Calculated properties

Task: estimate the GGA-PBEsol result for rhombohedral NaAlSe2 in R-3m (remark: without LO-TO splitting).
Answer: top zone-centre optical mode 375 1/cm

Q: What does r2SCAN meta-GGA give for hexagonal CuIn in P63/mmc ([1-100] axis strained uniaxially by -1.5%) (remark: doubtful: the k-mesh, or the interpolation on it, may be too coarse; without LO-TO splitting)?
A: The top zone-centre optical mode is 236 1/cm.

Q: What does r2SCAN meta-GGA give for monoclinic In2Te in C2/m (ε_biax = -4.5% in the (001) plane, all other strains zero) (remark: without LO-TO splitting)?
A: The top zone-centre optical mode is 143 1/cm.

Q: What does r2SCAN meta-GGA give for orthorhombic RbNa2AgO2 in Pnnm (fixed RbNa2AuO2 cell) (remark: without LO-TO splitting)?
A: The top zone-centre optical mode is 564 1/cm.

Q: What does r2SCAN meta-GGA give for tetragonal VNi2Zn in P4/mmm (remark: without LO-TO splitting)?
A: The top zone-centre optical mode is 304 1/cm.

Task: estimate the PET-MAD-S 1.6 (machine-learned potential) result for SbGa3P2As2 in P3m1 (at 4 GPa) (remark: without LO-TO splitting).
Answer: top zone-centre optical mode 384 1/cm

Q: What does optB88-vdW give for rhombohedral SrHg2As2 in R-3m (remark: without LO-TO splitting)?
A: The top zone-centre optical mode is 149 1/cm.

Task: estimate the GGA-PBEsol result for BaPd3Ga2 in P6/mmm (remark: without LO-TO splitting).
Answer: top zone-centre optical mode 224 1/cm